compound	symmetry	case	functional	remark	result	experimental value
4H-SnS2	P63mc	sheet, 2 layers	PBE+D3(BJ)	-	ionization potential 6.7 eV	SnS2 (P-3m1): ionisation energy 6.54 eV
TaNbAsP (010) surface	Imm2	film thickness 10.2 Å	DFT (PBEsol)	-	work function 4.7 eV	-
SnSi$_2$C$_3$	Imm2	carbon-site boron (4-fold site), substitution level 1/15	DFT (PBE)	doubtful: the moment doesn't fit the electron count, so bands are partly filled on this k-mesh	net spin moment of the cell 0.776 μB; largest spin moment on one atom 0.131 μB	-
Pb$_4$S$_2$SeTe	P$\bar{1}$	neutral selenium vacancy, simulation box of 32 atoms	DFT (PBE)	-	calculated widest gap near the Fermi level 0.326 eV; calculated gap between filled and empty levels 0.326 eV	-
Sc$_3$In$_2$N$_5$	C2/m	-	DFT (r2SCAN)	-	volume 12 Å³ per atom	-
Li$_3$AlGa$_2$S$_3$Se$_3$	Cm	-	DFT-LDA	doubtful: it includes the strain energy of another functional's geometry	energy of formation -1.0 eV per atom	-
VPtNi	Imm2	-	SevenNet-0 (machine-learned potential)	-	volume 13 Å³ per atom	-
GST225 (Ge$_2$Sb$_2$Te$_5$)	Cm	(010) slab, film thickness 6.0 Å	optB88-vdW	-	electron affinity 3.9 eV	-
GaAlP$_2$	P3m1	neutral gallium vacancy, simulation box of 36 atoms	DFT (r2SCAN)	doubtful: the moment doesn't fit the electron count, so bands are partly filled on this k-mesh	net spin moment of the cell 1.5 μB; largest spin moment on one atom 0.307 μB	-
LiF$_2$H	R$\bar{3}$m	fluorine-site sulfur, substitution level 1/16	SevenNet-0 (machine-learned potential)	-	substitution energy 5.2 eV	-
Rb$_2$Se$_3$ (110) surface	Cmc2$_1$	film thickness 6.2 Å	PBE+D3	-	electron affinity 2.2 eV	-
Pb$_2$STe	R$\bar{3}$m	-	DFT (PBEsol)	-	hole mass (harmonic mean over directions) 0.105 m_e	-